Computed values

CsRbBr2F12 in R-3m was studied in hybrid DFT (HSE06), where its theoretical energy gap equals 5.4 eV. A (010) slab of monoclinic Zr2AlSi2 in C2/c, #15 (7.8 Å thick) was studied in DFT (r2SCAN), where its specific surface energy equals 1.7 J/m^2. A (100) slab of tetragonal Ti5ZnGa2 in I4/mmm, #139 (4.0 Å thick) was studied in DFT (LDA), where its density of electronic states g(E) within roughly 0.2 eV on either side of the Fermi level equals 1.477 states/eV per atom. Within r2SCAN+SOC, a (110) slab of tetragonal RhAl8 in I4/mmm, #139 (11.9 Å thick) is found to have a specific surface energy of 1.1 J/m^2. Within DFT (r2SCAN), a neutral vacant Mo site (Va_Mo) in trigonal V2WMoTe8 in P3m1, #156 (simulation box of 48 atoms) is found to have a largest atomic spin magnetic moment of 1.254 μ_B. Within SevenNet-0 (machine-learned potential), neutral interstitial O (O_i) in orthorhombic ScZr7 in Immm, #71 (Zr-rich environment, 24 atoms per supercell) is found to have a defect formation energy of -4.4 eV. Gd substituting for Y in scheelite-type YVO4 in I41/a (1 in 4) was studied in hybrid DFT (HSE06), where its energy of substitution equals 0.3 eV. monoclinic As2S2Se in P21/c, #14 was studied in DFT (LDA) (remark: doubtful), where its direction-averaged hole mass m_h (harmonic mean) equals 0.807 m_e.